DFT results

- Al1 Be1 H5 in P2$_{1}$, no. 4: DFT-r2SCAN density 1.10 g/cc, E$_{hull}$ (compound itself excluded from the hull) 13 meV atom⁻¹, atomisation energy per atom 2.79 eV per atom